Calculated properties

polar orthorhombic (Pca21) HfO2 with Lu on 6.25% of the cation sites and compensating vacancies on 1.56% of the O sites, clamped to the polar phase's (001) plane at -2% biaxial strain, in its own lowest orientation, one quasi-random Hf30Lu2O63 cell by LDA (remark: not checked against measurements) → computed band gap (counting any defect levels) 3.4 eV
bare non-crystalline HfO₂, C atom (in C2H3O2; bonded to 2 O and C) of reacted acetic acid (split into C2H3O2 (on Hf) and H (on O)), adsorption density 0.84 nm⁻² by r²SCAN+rVV10 (remark: one small patch, and a learned potential made the glass; other products may be lower) → shortest bond length C-O 1.22 Å, longest bond length C-O 1.31 Å, bond length C-C 1.50 Å, height above the adsorbate-free surface's top heavy atom 1.3 Å